Computed values

r²SCAN+rVV10 run on Tl2LaPmS4 (space group P2/m) (remark: 4f levels left out) finished: calculated band gap = 1.9 eV
r²SCAN+rVV10 shifted to the HSE06 gap run on CsScP2S7 (space group C2) finished: refractive index at long wavelengths = 2.19, electronic permittivity = 4.81, refractive index at 589 nm = 2.29, birefringence at long wavelengths = 0.107, birefringence at 589 nm = 0.140, Abbe number = 16
r²SCAN+SOC run on C7H6BFO3 (space group P-1) finished: valence spin splitting = 0.00 meV, valence spin splitting coefficient α = 0.00 eV Å, conduction spin splitting = 0.00 meV, conduction spin splitting coefficient α = 0.00 eV Å
r²SCAN+rVV10 run on Ca4Rh2CuZn (space group P-6m2) finished: interband ε2 (0.5 eV) = 82, interband ε2 (0.75 eV) = 25, interband ε2 (1 eV) = 15, interband ε2 (1.25 eV) = 13, interband ε2 (1.5 eV) = 11, interband ε2 (2 eV) = 12
r²SCAN+rVV10 run on C30H8F10N4 (space group P-1) finished: mean Bader basin volume (C) = 9.0 Å³, mean Bader basin volume (H) = 6.2 Å³, mean Bader basin volume (N) = 13.2 Å³, mean Bader basin volume (F) = 14.8 Å³
r2SCAN run on K2Ca2PoO6 (space group C2/m) finished: formation energy = -2.0 eV/atom
r2SCAN run on Zr2VAl3 (space group R-3m) finished: bulk modulus = 119 GPa
r²SCAN+SOC run on LiSrNb2O6F (space group I-4m2) finished: r2SCAN gap with the coupling = 2.39 eV